DFT (PBEsol) run on Pd₂LaMgLi [I4̄m2, tetragonal], +0.8% uniaxial deformation along [100] finished: calculated bandgap energy = 0.00 eV
hybrid DFT (HSE06) run on BiSrCsBr₆ [P312, trigonal], -0.8% equibiaxial strain in (112̄0) finished: calculated bandgap energy = 4.47 eV
DFT (PBEsol) run on Au₂InAsS₄ [P1, triclinic] finished: calculated bandgap energy = 1.07 eV
evGW0@r2SCAN run on hafnium germanate (HfGeO₄) [Cmmm, orthorhombic], (001)-plane biaxial strain: +3%, cell clamped out of plane finished: calculated bandgap energy = 3.57 eV